GGA-PBEsol gives Al6 Pt5 Ru1 in C2/m (remark: doubtful: it relaxed to a cell whose proportions differ from the given one's by over 8%) an average volume per atom of 14.1 Å³/atom.